First-principles data

Within PBEsol, ordered Ge₀.₁₂₅Si₀.₈₇₅ in No. 6 is found to have a lowest optical-branch frequency at the BZ center (negative for an imaginary mode) of 80.46 cm⁻¹.

Within SevenNet-0+D3(BJ) (machine-learned potential), SnSiO4 in P63mc is found to have a lowest optical-branch frequency at the BZ center (negative for an imaginary mode) of -120.4 cm⁻¹.

Within PBEsol, SnGe2SiO8 in Cmmm (-0.5% uniaxial strain along [100]) is found to have a lowest optical-branch frequency at the BZ center (negative for an imaginary mode) of 146.8 cm⁻¹, a mean electronic dielectric constant ε_∞ of 4.231 and a n_avg (long-wavelength limit, mean over directions) of 2.057.

Fe3Ge in Pm-3m was studied in PBEsol, where its lowest optical-branch frequency at the BZ center (negative for an imaginary mode) equals 172.6 cm⁻¹.

In4Al2P3As3 in Cm was studied in PET-OMat-S (machine-learned potential), where its lowest optical-branch frequency at the BZ center (negative for an imaginary mode) equals 44.56 cm⁻¹.

CdSnSSe in P4/mmm was studied in MACE-MPA-0 (machine-learned potential), where its lowest optical-branch frequency at the BZ center (negative for an imaginary mode) equals -50.93 cm⁻¹.

CoAl₇ in No. 187 was studied in EAM (force field) (remark: doubtful: it relaxed to a cell whose proportions differ from the given one's by over 8%), where its lowest optical-branch frequency at the BZ center (negative for an imaginary mode) equals 41.42 cm⁻¹.

Within PBEsol, MoRu in No. 187 ((0001) biaxial strain, ε = -1.2%) is found to have a lowest optical-branch frequency at the BZ center (negative for an imaginary mode) of 142.9 cm⁻¹.

Within PBE, B2NAs in P-4m2 is found to have a lowest optical-branch frequency at the BZ center (negative for an imaginary mode) of 310.3 cm⁻¹.

Within non-SCC DFTB (tight binding), α-quartz SiO₂ ((0001) biaxial strain, ε = -3%) is found to have a lowest optical-branch frequency at the BZ center (negative for an imaginary mode) of 123.7 cm⁻¹.

BiInSe₂Te in No. 160 was studied in PET-OMAD-S+D3(BJ) (machine-learned potential), where its lowest optical-branch frequency at the BZ center (negative for an imaginary mode) equals 58.77 cm⁻¹.

In₂GaAs₃ in No. 119 was studied in PBEsol, where its lowest optical-branch frequency at the BZ center (negative for an imaginary mode) equals 45.39 cm⁻¹.

Within r²SCAN, ScAl₂N₃ in No. 186 (at the lattice parameters of GaAl₂N₃) is found to have a lowest optical-branch frequency at the BZ center (negative for an imaginary mode) of 58.39 cm⁻¹, a mean electronic dielectric constant ε_∞ of 5.028, a n_avg (long-wavelength limit, mean over directions) of 2.242 and a Δn (n_e − n_o) of -0.023.

Sc2InAlN4 in I-4m2 (+1.6% biaxial strain in the (100) plane) was studied in PBEsol, where its lowest optical-branch frequency at the BZ center (negative for an imaginary mode) equals -177.3 cm⁻¹, its mean electronic dielectric constant ε_∞ equals 8.718 and its n_avg (long-wavelength limit, mean over directions) equals 2.953.

Within MACE-MPA-0 (machine-learned potential), In₂AlBi₃ in No. 156 is found to have a lowest optical-branch frequency at the BZ center (negative for an imaginary mode) of 24.70 cm⁻¹.

Sn3PtS8 in R-3m was studied in PBEsol, where its lowest optical-branch frequency at the BZ center (negative for an imaginary mode) equals 65.55 cm⁻¹.